First-principles data

Formula & Space group & System & Theory & Result & expt. \\
\hline
Be12Au & I4/mmm, no. 139 & palladium substituting for gold, 1 in 4 & r2SCAN meta-GGA & a-axis lattice constant 7.302 angstrom; lattice parameter c 4.243 angstrom; avg. dopant–NN distance (20 neighbors) 2.695 angstrom; volumetric strain based on volume per atom -0.970 % & - \\
Ta2Nb4As3P3 & Cm & V substituting for Nb (site 1 of 4), 1 in 12 & r2SCAN meta-GGA & a-axis lattice constant 12.05 angstrom; length of lattice vector b 3.406 angstrom; lattice parameter c 10.09 angstrom; avg. dopant–NN distance (6 neighbors) 2.515 angstrom; volumetric strain based on volume per atom -0.799 % & - \\
Au3Ag2In3 & P63/mcm & Cd substituting for Ag, 1 in 8 & r2SCAN meta-GGA & a-axis lattice constant 8.120 angstrom; lattice parameter c 5.787 angstrom; avg. dopant–NN distance (14 neighbors) 3.095 angstrom; volumetric strain based on volume per atom 0.524 % & - \\
YHBrI & P63mc, no. 186 & selenium substituting for bromine, 1 in 8 & r2SCAN+D3(BJ) & a-axis lattice constant 3.919 angstrom; lattice parameter c 14.59 angstrom; avg. dopant–NN distance (6 neighbors) 2.866 angstrom; volumetric strain based on volume per atom -0.513 % & - \\
21R-SiC & R3m & - & r2SCAN meta-GGA & a-axis lattice constant 3.079 angstrom; lattice parameter c 52.87 angstrom & a = 3.073, c = 52.78 Å (21R (ccchcch stacking), hexagonal axes) \\
CsAuClF2 & C2/m & - & r2SCAN meta-GGA & a-axis lattice constant 10.06 angstrom; length of lattice vector b 6.579 angstrom; lattice parameter c 9.008 angstrom; theoretical density 4.902 g cm⁻³; mean NN distance 2.269 angstrom; conventional unit cell angle β 113.6 ° & - \\
K2MnGeF6 & R-3, no. 148 & indium substituting for germanium, 1 in 4 & r2SCAN meta-GGA & a-axis lattice constant 6.078 angstrom; lattice parameter c 14.65 angstrom; avg. dopant–NN distance (6 neighbors) 2.301 angstrom; volumetric strain based on volume per atom 0.821 % & - \\
L1₂-ordered Pt3Ag & - & yttrium substituting for silver, 12.5% Y & r2SCAN meta-GGA & a-axis lattice constant 3.987 angstrom; avg. dopant–NN distance (12 neighbors) 2.852 angstrom; volumetric strain based on volume per atom 1.395 % & - \\
Ta5Co & Cmmm, no. 65 & - & r2SCAN meta-GGA & a-axis lattice constant 4.606 angstrom; length of lattice vector b 13.33 angstrom; lattice parameter c 3.259 angstrom; theoretical density 15.99 g cm⁻³; mean NN distance 2.711 angstrom; shortest interatomic contact 2.673 angstrom & - \\
Cd3Hg2ZnS6 & P3m1, no. 156 & chlorine substituting for sulfur (next to 4 Cd), 1 in 18 & r2SCAN meta-GGA & a-axis lattice constant 4.140 angstrom; lattice parameter c 20.32 angstrom; avg. dopant–NN distance (4 neighbors) 2.783 angstrom; volumetric strain based on volume per atom 2.074 % & - \\
Sr3Al2MoO9 & P-3m1, no. 164 & nitrogen substituting for oxygen (next to 1 Al and 1 Mo), 11.1% N & r2SCAN meta-GGA & a-axis lattice constant 5.448 angstrom; lattice parameter c 6.692 angstrom; avg. dopant–NN distance (2 neighbors) 1.899 angstrom; volumetric strain based on volume per atom 1.385 % & - \\
Y3Rh9Sn3Si2 & P-62m, no. 189 & scandium substituting for yttrium, 1 in 6 & r2SCAN meta-GGA & a-axis lattice constant 9.721 angstrom; lattice parameter c 3.481 angstrom; avg. dopant–NN distance (17 neighbors) 3.141 angstrom; volumetric strain based on volume per atom -0.847 % & - \\
ordered In0.375Ga0.125Al0.5As & Cm, no. 8 & - & r2SCAN meta-GGA & a-axis lattice constant 27.04 angstrom; length of lattice vector b 4.122 angstrom; lattice parameter c 7.149 angstrom & - \\
ordered SnS1.5Se0.5 & P3m1, no. 156 & iodine substituting for sulfur (site 1 of 3), 1 in 12 & r2SCAN+D3(BJ) & a-axis lattice constant 3.736 angstrom; lattice parameter c 12.37 angstrom; avg. dopant–NN distance (3 neighbors) 3.013 angstrom; volumetric strain based on volume per atom 4.542 % & - \\
CaCo3B2 & P6/mmm, no. 191 & lutetium substituting for calcium, 1 in 6 & r2SCAN meta-GGA & a-axis lattice constant 5.145 angstrom; lattice parameter c 2.755 angstrom; avg. dopant–NN distance (20 neighbors) 2.907 angstrom; volumetric strain based on volume per atom -0.304 % & - \\
Nb2Rh5Pt5 & C2/m, no. 12 & - & r2SCAN meta-GGA & a-axis lattice constant 11.65 angstrom; length of lattice vector b 3.889 angstrom; lattice parameter c 8.750 angstrom; theoretical density 15.58 g cm⁻³; mean NN distance 2.707 angstrom; conventional unit cell angle β 115.7 ° & - \\
Nb4IrPd3Si4 & Pm, no. 6 & zirconium substituting for niobium (site 3 of 4), 1 in 8 & r2SCAN meta-GGA & a-axis lattice constant 6.466 angstrom; length of lattice vector b 3.793 angstrom; lattice parameter c 7.406 angstrom; avg. dopant–NN distance (13 neighbors) 2.925 angstrom; volumetric strain based on volume per atom 0.965 % & - \\
GeO & Pca21, no. 29 & - & r2SCAN+rVV10 & a-axis lattice constant 5.050 angstrom; length of lattice vector b 5.238 angstrom; lattice parameter c 4.742 angstrom; theoretical density 4.693 g cm⁻³; mean NN distance 1.923 angstrom; average nearest-neighbor distance around Ge (CN = 3) 1.939 angstrom & - \\
Ba2Pd5B4 & C2/m, no. 12 & sulfur substituting for boron (9-fold site), 1 in 12 & r2SCAN meta-GGA & a-axis lattice constant 10.33 angstrom; length of lattice vector b 5.605 angstrom; lattice parameter c 7.772 angstrom; avg. dopant–NN distance (2 neighbors) 2.182 angstrom; volumetric strain based on volume per atom 1.695 % & - \\
TaZn3 & P-6m2 & - & r2SCAN meta-GGA & a-axis lattice constant 2.845 angstrom; lattice parameter c 8.838 angstrom; theoretical density 10.11 g cm⁻³; mean NN distance 2.711 angstrom; average nearest-neighbor distance around Ta (CN = 12) 2.843 angstrom & - \\
Sr2SiS4 & P21/m, no. 11 & oxygen substituting for sulfur (site 2 of 3), 1 in 16 & HSE06 hybrid DFT & a-axis lattice constant 6.591 angstrom; length of lattice vector b 6.680 angstrom; lattice parameter c 8.249 angstrom; average nearest-neighbor distance at the doped site 1.586 angstrom; volumetric strain based on volume per atom -0.124 % & - \\
Mo9PtNiCu & P4mm, no. 99 & tungsten substituting for molybdenum (next to 8 Mo and 4 Ni), 1 in 36 & r2SCAN meta-GGA & a-axis lattice constant 3.899 angstrom; lattice parameter c 11.64 angstrom; avg. dopant–NN distance (12 neighbors) 2.729 angstrom; volumetric strain based on volume per atom 0.058 % & - \\
Mg3IrAu2 & P4/mmm & Cd substituting for Mg (next to 4 Au, 4 Ir and 6 Mg), 1 in 12 & r2SCAN meta-GGA & a-axis lattice constant 3.173 angstrom; lattice parameter c 9.927 angstrom; avg. dopant–NN distance (14 neighbors) 2.972 angstrom; volumetric strain based on volume per atom 0.842 % & - \\
La5Ru3Ga2 & I213, no. 199 & aluminum substituting for gallium, 1 in 8 & r2SCAN meta-GGA & a-axis lattice constant 9.909 angstrom; avg. dopant–NN distance (3 neighbors) 2.622 angstrom; volumetric strain based on volume per atom 0.218 % & - \\
Rb2Cu2TiS4 & P42/mcm, no. 132 & zirconium substituting for titanium, 1 in 4 & r2SCAN meta-GGA & a-axis lattice constant 5.625 angstrom; lattice parameter c 13.32 angstrom; avg. dopant–NN distance (4 neighbors) 2.397 angstrom; volumetric strain based on volume per atom 1.477 % & - \\
β-Mg2SiO4 & - & indium substituting for magnesium (site 1 of 3), 1 in 8 & r2SCAN meta-GGA & a-axis lattice constant 5.821 angstrom; length of lattice vector b 11.61 angstrom; lattice parameter c 8.391 angstrom; avg. dopant–NN distance (6 neighbors) 2.259 angstrom; volumetric strain based on volume per atom 5.374 % & - \\
TaCo2Ni & P4/mmm, no. 123 & - & r2SCAN meta-GGA & a-axis lattice constant 3.658 angstrom; lattice parameter c 3.539 angstrom & - \\
Ca2SnO4 & Pbam, no. 55 & arsenic substituting for tin, 1 in 4 & r2SCAN meta-GGA & a-axis lattice constant 5.744 angstrom; length of lattice vector b 9.638 angstrom; lattice parameter c 3.258 angstrom; avg. dopant–NN distance (6 neighbors) 2.041 angstrom; volumetric strain based on volume per atom -1.060 % & - \\
Sr2HgPBi & P21/m, no. 11 & - & r2SCAN meta-GGA & a-axis lattice constant 7.965 angstrom; length of lattice vector b 4.592 angstrom; lattice parameter c 9.414 angstrom & - \\
LaAgCu & - & slab cut parallel to the (110) plane, about 8 Å thick (on the ordered crystal's own axes) & DFT (PBEsol) & a-axis lattice constant 5.494 angstrom; length of lattice vector b 6.210 angstrom; mean NN distance 2.662 angstrom; height difference Δz between the highest and lowest atoms 6.663 angstrom & - \\
In4Ga3N7 & Cm, no. 8 & sulfur substituting for nitrogen (site 6 of 7), 1 in 21 & r2SCAN meta-GGA & a-axis lattice constant 5.902 angstrom; length of lattice vector b 3.407 angstrom; lattice parameter c 19.84 angstrom; avg. dopant–NN distance (4 neighbors) 2.477 angstrom; volumetric strain based on volume per atom 3.043 % & - \\
CdSn5O6 & P1, no. 1 & aluminum substituting for tin (site 3 of 5), 1 in 15 & r2SCAN+D3(BJ) & a-axis lattice constant 5.353 angstrom; length of lattice vector b 5.826 angstrom; lattice parameter c 7.551 angstrom; avg. dopant–NN distance (4 neighbors) 1.826 angstrom; volumetric strain based on volume per atom -0.472 % & - \\